rhombohedral Ta₅W₂ (R3̄m), (0001) face, 6.5 Å film
functional: PBEsol
surface energy per unit area: 3.56 J m-2